Simulation summary

(10-10)-oriented rhombohedral Ba2Pt2Al surface (R-3m, rhombohedral), 7.5 Å thick film by GGA-PBEsol -> E_vac − EF 2.9 eV
(10-10)-oriented trigonal In3Sb2 surface (P-3m1, trigonal), 12.7 Å thick film by r2SCAN+SOC -> E_vac − EF 4.3 eV
(101)-oriented tetragonal Mg4Pd5Au surface (P4/mmm, tetragonal), 12.6 Å thick film by HISS -> E_vac − EF 3.8 eV
(11-20)-oriented trigonal YZr3C2S2 surface (P3m1, trigonal), 5.2 Å thick film by GGA-PBEsol -> E_vac − EF 3.2 eV
(100)-oriented tetragonal LaIrGa3 surface (I4mm, tetragonal), 4.3 Å thick film by BLYP -> E_vac − EF 3.1 eV
(0001)-oriented hexagonal Ti3Sn surface, 9.4 Å thick film by r²SCAN -> E_vac − EF 4.3 eV
Hf2ZrC2N (P-3m1), (10-10) surface, 11.3 Å film by HSE -> E_vac − EF 4.5 eV
(11-20)-oriented rhombohedral MgY2CoO6 surface (R-3, rhombohedral), 10.8 Å thick film by GGA-PBEsol -> E_vac − EF 5.6 eV
BaMgPt2Al (I-4m2), (100) surface, 4.3 Å film by GGA-PBEsol -> E_vac − EF 2.8 eV
(110)-oriented monoclinic La6Co2N surface (C2/m, monoclinic), 11.2 Å thick film by HSE -> E_vac − EF 2.5 eV
(11-20)-oriented trigonal Fe2CoNi3 surface (P-3m1, trigonal), 3.7 Å thick film by r²SCAN -> E_vac − EF 4.1 eV
(100)-oriented orthorhombic Ba3Sr2Ca surface (Cmmm, orthorhombic), 9.9 Å thick film by r2SCAN+SOC -> E_vac − EF 2.4 eV
Ta2NbAsP2, (010)-oriented slab, t_film ≈ 15 Å, surface ∥ parent {10-10}_hex, W replacing the outermost Ta by r²SCAN -> E_vac − EF 4.6 eV
(110)-oriented tetragonal Hf3Cu surface (P4/mmm, tetragonal), 6.6 Å thick film by r2SCAN+rVV10 -> E_vac − EF 4.0 eV
In3Ga2Te3Se2 (I4/mmm), (100) surface, 8.3 Å film by HSE -> E_vac − EF 4.8 eV
ZrTiAs, (100)-oriented slab, around 8 angstroms thick, outermost titanium swapped out for vanadium by GGA-PBEsol -> E_vac − EF 4.0 eV
(110)-oriented monoclinic Nb2Ti3C5 surface (C2/m, monoclinic), 8.7 Å thick film by r2SCAN+D3(BJ)-ATM -> E_vac − EF 3.5 eV
(101)-oriented tetragonal NbRh surface (P4/mmm, tetragonal), 4.6 Å thick film by HSE12s+SOC (remark: doubtful: the cells may differ in a second way, such as a distortion that only some of them made, so their differences needn't come from the stated change) -> E_vac − EF 4.6 eV
(010)-oriented orthorhombic Co6GaAl5 surface (Cmmm, orthorhombic), 6.0 Å thick film by LDA -> E_vac − EF 5.0 eV
(100)-oriented tetragonal ZrPd2Al5 surface (I4/mmm, tetragonal), 6.1 Å thick film by r2SCAN+D3(BJ)-ATM -> E_vac − EF 4.6 eV
(0001)-oriented trigonal Sc3Rh2 surface (P-3m1, trigonal), 5.5 Å thick film by HSE (remark: doubtful) -> E_vac − EF 2.8 eV
FeNi6 (R-3), (10-11) surface, 4.1 Å film by HSE (remark: doubtful) -> E_vac − EF 4.1 eV
(110)-oriented tetragonal VW2GeSi5 surface (I4mm, tetragonal), 9.0 Å thick film by r²SCAN -> E_vac − EF 4.3 eV
TiCu2 (Cmcm), (100) surface, 15.7 Å film by r2SCAN+D3(BJ)-ATM -> E_vac − EF 4.9 eV
(100)-oriented tetragonal BaRh2GeP surface (I4mm, tetragonal), 8.0 Å thick film by HSE -> E_vac − EF 3.9 eV
(11-20)-oriented rhombohedral TaNb2C2 surface (R-3m, rhombohedral), 7.8 Å thick film by GGA-PBEsol -> E_vac − EF 3.6 eV
Zr2TiN (Immm), (100) surface, 9.9 Å film by r²SCAN -> E_vac − EF 2.8 eV
(11-20)-oriented hexagonal PdNi5 surface (P-6m2, hexagonal), 7.6 Å thick film by vdW-DF-C09 -> E_vac − EF 4.5 eV
(0001)-oriented hexagonal UPt3 surface, 7.4 Å thick film by PBEsol+SOC (remark: doubtful) -> E_vac − EF 4.5 eV
(110)-oriented tetragonal MoCu surface (P4/mmm, tetragonal), 9.1 Å thick film by r2SCAN+rVV10 -> E_vac − EF 4.4 eV
(11-20)-oriented rhombohedral CoPtNi3 surface (R3m, rhombohedral), 3.9 Å thick film by HSEsol -> E_vac − EF 4.6 eV
Pb8Te (I4/mmm), (001) surface, 5.0 Å film by HSE (remark: doubtful) -> E_vac − EF 3.7 eV